First-principles data

When a surface Mo atom (bonded to H and 10 Mo, and to C and Al of the adsorbate; 0.1 Å above the adsorbate-free surface's top heavy atom) beside reacted AlEt3 (split into C4H10Al (on Mo) and C2H5 (on Mo)) on bare Mo(110) surface (coverage 0.89 per nm²) is calculated with r2SCAN on r2SCAN+rVV10 geometries (remark: other products may be lower), the Q_Bader of Mo (ground state) is 0.12 e and the final-state Bader charge of Mo, including the core-hole charge is -0.35 e.